Simulation summary

perovskite-type BaZrO3 in which aluminum replaces 1 of the zirconium atoms and fluorine replaces 1 of the oxygen atoms in 8 formula units, lowest arrangement found, stress-free, space group P4, pseudocubic axes a ≤ b ≤ c; r2SCAN+rVV10 (remark: this method missed its lab check; its symmetry isn't settled); soft-mode frequency along a 119 cm-1; soft-mode frequency along b 119 cm-1; soft-mode frequency along c 118 cm-1; soft-mode share of the ionic permittivity along a 0.18; soft-mode share of the ionic permittivity along b 0.18; soft-mode share of the ionic permittivity along c 0.46
anatase polymorph of TiO2 with substitution of 1 Ti by In and 1 O by Cl in every 16 formula units, lowest arrangement found, stress-free, space group Pm, the ideal anatase cell's axes a ≤ b; DFT-LDA (remark: the same calculation in r2SCAN+rVV10 missed its lab check; the cell is polar, so this may be a frozen ferroelectric's response); soft-mode frequency along a 51 cm-1; soft-mode frequency along b 130 cm-1; soft-mode frequency along c 317 cm-1; soft-mode share of the ionic permittivity along a 0.27; soft-mode share of the ionic permittivity along b 0.12; soft-mode share of the ionic permittivity along c 0.12
perovskite BaZrO3 with 2 Sn for Zr in 8 formula units, one quasi-random cell, stress-free, space group Cmcm, pseudocubic axes a ≤ b ≤ c; GGA-PBEsol (remark: the same calculation in r2SCAN+rVV10 missed its lab check; its symmetry isn't settled); soft-mode frequency along a 108 cm-1; soft-mode frequency along b 108 cm-1; soft-mode frequency along c 108 cm-1; soft-mode share of the ionic permittivity along a 0.27; soft-mode share of the ionic permittivity along b 0.27; soft-mode share of the ionic permittivity along c 0.47
(Gd, H) co-doped anatase TiO2 (1 Gd_Ti + 1 H_i in 16 f.u.), lowest arrangement found, stress-free, space group Pm, the ideal anatase cell's axes a ≤ b; GGA-PBEsol (remark: the same calculation in r2SCAN+rVV10 missed its lab check; functionals disagree on whether it's polar); soft-mode frequency along a 41 cm-1; soft-mode frequency along b 243 cm-1; soft-mode frequency along c 267 cm-1; soft-mode share of the ionic permittivity along a 0.12; soft-mode share of the ionic permittivity along b 0.21; soft-mode share of the ionic permittivity along c 0.17
perovskite BaTiO3 with 1 C for Ti in 8 formula units, stress-free, space group R3m, pseudocubic axes a ≤ b ≤ c; DFT-LDA (remark: the same calculation in r2SCAN+rVV10 missed its lab check; functionals give different forms of the perovskite cell; the cell is polar, so this may be a frozen ferroelectric's response); soft-mode frequency along a 155 cm-1; soft-mode frequency along b 155 cm-1; soft-mode frequency along c 155 cm-1; soft-mode share of the ionic permittivity along a 0.11; soft-mode share of the ionic permittivity along b 0.11; soft-mode share of the ionic permittivity along c 0.11